r2SCAN+rVV10 run on Na2HfGeO5 in P212121 finished: bulk modulus B = 103 GPa
vdW-DF-cx run on ZrSiSb in P4/nmm finished: mean atomic volume = 20.0 A^3/atom
HSE06 run on trigonal GeTa2V7S18 in P-3m1 finished: computed bandgap = 0.00 eV
r2SCAN+U run on monoclinic TiCs2Cl4 in C2/c finished: formation energy from the elements = -2.14 eV atom⁻¹